ScOI [C2/m, #12], -3% biaxial strain in the (100) plane, other dimensions held
functional: LDA
CBM effective mass: 1.49 m₀